GaRh<sub>5</sub>Sc<sub>2</sub>B<sub>2</sub> (space group No. 127) by r²SCAN -> net magnetization 0.00 μB/atom